r2SCAN with HSE06 band edges run on Dy2O3 (space group Ia-3), titanium-on-dysprosium substitution, on the 8a site with 6 O neighbours at a mean 2.28 Å, in the growth that favours it most, with chemical potentials relative to the elements of -0.62 eV for Ti and -1.96 eV for Dy (remark: the guest's 4f shell is frozen; not checked against measurements) finished: formation energy with Fermi level at valence band top (charge +1) = -3.32 eV, formation energy with Fermi level at valence band top (charge 0) = 0.63 eV, formation energy with Fermi level at valence band top (charge -1) = 5.88 eV, formation energy with Fermi level in mid gap = -0.59 eV
r2SCAN+rVV10 with HSE06 band edges run on GeAsSe (space group Pnna), interstitial Fe, in the growth that favours it most, with chemical potentials relative to the elements of -0.28 eV for Fe (remark: a lower state may be missing; not checked against measurements) finished: formation energy with Fermi level at valence band top (charge +3) = 0.03 eV, formation energy with Fermi level at valence band top (charge +2) = -0.30 eV, formation energy with Fermi level at valence band top (charge +1) = 0.43 eV, formation energy with Fermi level at valence band top (charge 0) = 1.97 eV, formation energy with Fermi level at valence band top (charge -1) = 4.14 eV, formation energy with Fermi level at valence band top (charge -3) = 8.63 eV
r2SCAN with HSE06 band edges run on cubic La2O3, germanium-on-lanthanum substitution, on the 8a site with 6 O neighbours at a mean 2.45 Å, with chemical potentials relative to the elements of 0 eV for Ge and 0 eV for La (remark: not checked against measurements) finished: formation energy with Fermi level at valence band top (charge +1) = 3.62 eV, formation energy with Fermi level at valence band top (charge 0) = 7.02 eV, formation energy with Fermi level at valence band top (charge -1) = 9.46 eV, formation energy with Fermi level in mid gap = 6.08 eV
r2SCAN with HSE06 band edges run on tetragonal ZrO2, erbium-on-zirconium substitution, in the growth that favours it most, with chemical potentials relative to the elements of -8.15 eV for Er and -8.96 eV for Zr (remark: the guest's 4f shell is frozen; not checked against measurements) finished: formation energy with Fermi level at valence band top (charge -1) = 2.76 eV, formation energy with Fermi level in mid gap = -0.10 eV
r2SCAN with HSE06 band edges run on zinc-blende ZnSe (space group F-43m), Y on Zn's site, in the growth that favours it most, with chemical potentials relative to the elements of -2.95 eV for Y and 0 eV for Zn (remark: not checked against measurements) finished: formation energy with Fermi level at valence band top (charge +1) = -0.12 eV, formation energy with Fermi level in mid gap = 1.09 eV
r2SCAN with HSE06 band edges run on cubic SrTiO3, germanium-on-titanium substitution, in the growth that favours it most, with chemical potentials relative to the elements of 0 eV for Ge and -4.68 eV for Ti (remark: not checked against measurements) finished: formation energy with Fermi level at valence band top (charge 0) = 0.11 eV, formation energy with Fermi level in mid gap = 0.11 eV
r2SCAN with HSE06 band edges run on YAG (Y3Al5O12) (space group Ia-3d), phosphorus at an interstitial site, in the growth that favours it most, with chemical potentials relative to the elements of 0 eV for P (remark: a lower state may be missing; the guest may have taken a host atom's site; not checked against measurements) finished: formation energy with Fermi level at valence band top (charge -3) = 22.76 eV
r2SCAN with HSE06 band edges run on zincblende GeSi (space group F-43m), aluminum at an interstitial site, in the growth that favours it most, with chemical potentials relative to the elements of 0 eV for Al (remark: a lower state may be missing; not checked against measurements) finished: formation energy with Fermi level at valence band top (charge +1) = 2.44 eV, formation energy with Fermi level in mid gap = 2.99 eV